r²SCAN run on strontium nitride bromide [R-3m] finished: wavenumber of the most intense infrared band = 245 cm^-1, intensity of the strongest infrared line = 1824 km/mol, IR intensity summed over all modes = 2407 km/mol, frequency of the highest polar LO mode = 439 cm^-1
r²SCAN+rVV10 and r²SCAN run on AgZn2AlTe4 [I-42m] finished: wavenumber of the most intense infrared band = 306 cm^-1, intensity of the strongest infrared line = 483 km/mol, IR intensity summed over all modes = 1393 km/mol, frequency of the highest polar LO mode = 330 cm^-1
r²SCAN run on HoSeF [Pnma] finished: wavenumber of the most intense infrared band = 305 cm^-1, intensity of the strongest infrared line = 235 km/mol, IR intensity summed over all modes = 967 km/mol, frequency of the highest polar LO mode = 396 cm^-1
r²SCAN+rVV10 and r²SCAN run on In3AsP2 [Cc] finished: wavenumber of the most intense infrared band = 299 cm^-1, intensity of the strongest infrared line = 441 km/mol, IR intensity summed over all modes = 2094 km/mol, frequency of the highest polar LO mode = 340 cm^-1
r²SCAN run on KZn2(HPO4)(PO4) [P-1] finished: wavenumber of the most intense infrared band = 3050 cm^-1, intensity of the strongest infrared line = 2995 km/mol, IR intensity summed over all modes = 10191 km/mol, frequency of the highest polar LO mode = 3102 cm^-1
r²SCAN run on Ag2ZnSiO4 [Pc] finished: wavenumber of the most intense infrared band = 895 cm^-1, intensity of the strongest infrared line = 773 km/mol, IR intensity summed over all modes = 4379 km/mol, frequency of the highest polar LO mode = 955 cm^-1
r²SCAN+rVV10 and r²SCAN run on ZnAl4S7 [Pmn2_1] finished: wavenumber of the most intense infrared band = 450 cm^-1, intensity of the strongest infrared line = 765 km/mol, IR intensity summed over all modes = 5193 km/mol, frequency of the highest polar LO mode = 554 cm^-1
r²SCAN+U and HSE06 run on Ag2NiAlF7 weberite finished: wavenumber of the most intense infrared band = 544 cm^-1, intensity of the strongest infrared line = 462 km/mol, IR intensity summed over all modes = 2815 km/mol, frequency of the highest polar LO mode = 682 cm^-1
r²SCAN and HSE06 run on LiCa3RuO6 [R-3c] finished: wavenumber of the most intense infrared band = 237 cm^-1, intensity of the strongest infrared line = 1913 km/mol, IR intensity summed over all modes = 10394 km/mol, frequency of the highest polar LO mode = 736 cm^-1
r²SCAN+U and HSE06 run on AlCrW2O8 [P2/c] finished: wavenumber of the most intense infrared band = 603 cm^-1, intensity of the strongest infrared line = 2112 km/mol, IR intensity summed over all modes = 14610 km/mol, frequency of the highest polar LO mode = 841 cm^-1
r²SCAN+U and HSE06 run on FeSn(PO4)2 [P21/m] finished: wavenumber of the most intense infrared band = 892 cm^-1, intensity of the strongest infrared line = 1715 km/mol, IR intensity summed over all modes = 8618 km/mol, frequency of the highest polar LO mode = 1277 cm^-1
r²SCAN run on P2TeO7 [P-1] finished: wavenumber of the most intense infrared band = 908 cm^-1, intensity of the strongest infrared line = 2298 km/mol, IR intensity summed over all modes = 11145 km/mol, frequency of the highest polar LO mode = 1288 cm^-1
r²SCAN+U and HSE06 run on NaCrF4 [P2_1/c] finished: wavenumber of the most intense infrared band = 515 cm^-1, intensity of the strongest infrared line = 412 km/mol, IR intensity summed over all modes = 1670 km/mol, frequency of the highest polar LO mode = 673 cm^-1
r²SCAN+rVV10 and r²SCAN run on Sn2SeS3 [Pm] finished: wavenumber of the most intense infrared band = 201 cm^-1, intensity of the strongest infrared line = 721 km/mol, IR intensity summed over all modes = 2236 km/mol, frequency of the highest polar LO mode = 343 cm^-1
r²SCAN+rVV10 and r²SCAN run on Tl5Se2Br [I4/mcm] finished: wavenumber of the most intense infrared band = 60 cm^-1, intensity of the strongest infrared line = 437 km/mol, IR intensity summed over all modes = 1750 km/mol, frequency of the highest polar LO mode = 134 cm^-1
r²SCAN+U and HSE06 run on NiCoV4O12 [P1] finished: wavenumber of the most intense infrared band = 669 cm^-1, intensity of the strongest infrared line = 9122 km/mol, IR intensity summed over all modes = 20184 km/mol, frequency of the highest polar LO mode = 1039 cm^-1
PBEsol+U run on Ag2CuF6 [P21/c] finished: wavenumber of the most intense infrared band = 452 cm^-1, intensity of the strongest infrared line = 538 km/mol, IR intensity summed over all modes = 2095 km/mol, frequency of the highest polar LO mode = 529 cm^-1
r²SCAN and HSE06 run on Ca2ZnIrO6 [C2/m] finished: wavenumber of the most intense infrared band = 604 cm^-1, intensity of the strongest infrared line = 1889 km/mol, IR intensity summed over all modes = 10897 km/mol, frequency of the highest polar LO mode = 765 cm^-1
r²SCAN+U and HSE06 run on CaVF6 [P-1] finished: wavenumber of the most intense infrared band = 577 cm^-1, intensity of the strongest infrared line = 847 km/mol, IR intensity summed over all modes = 3415 km/mol, frequency of the highest polar LO mode = 723 cm^-1
r²SCAN+U and HSE06 run on MnGaF5 [C2/c] finished: wavenumber of the most intense infrared band = 579 cm^-1, intensity of the strongest infrared line = 441 km/mol, IR intensity summed over all modes = 1844 km/mol, frequency of the highest polar LO mode = 685 cm^-1
r²SCAN+U and HSE06 run on LiFeGe2O6 [C2/c] finished: wavenumber of the most intense infrared band = 689 cm^-1, intensity of the strongest infrared line = 1280 km/mol, IR intensity summed over all modes = 7153 km/mol, frequency of the highest polar LO mode = 909 cm^-1
r²SCAN run on YScGe2O7 [C2] finished: wavenumber of the most intense infrared band = 725 cm^-1, intensity of the strongest infrared line = 1647 km/mol, IR intensity summed over all modes = 8867 km/mol, frequency of the highest polar LO mode = 945 cm^-1
r²SCAN+rVV10 and r²SCAN run on stannous sulfide [Cmc2_1] finished: wavenumber of the most intense infrared band = 164 cm^-1, intensity of the strongest infrared line = 535 km/mol, IR intensity summed over all modes = 1448 km/mol, frequency of the highest polar LO mode = 296 cm^-1
r²SCAN run on alpha-PbF2 [Pnma] finished: wavenumber of the most intense infrared band = 87 cm^-1, intensity of the strongest infrared line = 302 km/mol, IR intensity summed over all modes = 972 km/mol, frequency of the highest polar LO mode = 370 cm^-1 [measured: PbF2 (β, Fm-3m): zone-centre LO phonon 337 cm⁻¹]